1. HI adsorbed on Ir(111): rev-vdW-DF2 (remark: some starts fell apart, so it may be short-lived) minimum adsorbate–surface I–Ir distance 2.67 Å, intra-adsorbate I–H bond length 1.66 Å